Computed values

DFT (PBEsol) gives NaCl-type neptunium arsenide a calculated bandgap of 0.00 eV.